Calculated properties

ordered CsK₀.₅Rb₀.₅AuP [Pm, #6], P = 8 GPa by HISS+SOC → calculated band gap 1.17 eV